We ran vdW-DF3-opt1 on trigonal CaMgTe2O8 (P-3m1, no. 164) and found that its CBM effective mass is 0.39 mₑ.